formula & case & functional & remark & result \\
\hline
an In vacancy near the interface of HfO2 on In-terminated InAs(001) & 6.7 Å into the InAs from interface 2, the lower cation-terminated (001) face of InAs against HfO2, at a site bonded to 4 As & HISS & one site in one model; a metastable level in HSE06; a broken-symmetry spin state; the same calculation in HSE06 missed its lab check & thermodynamic charge-state transition energy (-1/-2) from the valence band top of InAs 0.41 eV \\
an In dangling bond (backed by two As and one O) near the interface of Al2O3 on In-terminated InAs(001) & 0.5 Å into the InAs from interface 2, the lower cation-terminated (001) face of InAs against Al2O3 & HSE06 & one site in one model; one charge is only metastable; this method failed its lab check on Si and SiC & thermodynamic charge-state transition energy (0/-1) from the valence band top of InAs 1.31 eV \\